MgO in the rock-salt structure with Zn occupying 4 of the 16 Mg sites in the cell (single SQS, relaxed to zero stress) was studied in DFT-PBEsol (remark: not checked against measurements), where its ΔE vs. 0.75 rocksalt MgO + 0.25 wurtzite ZnO equals 47.5 meV per formula unit.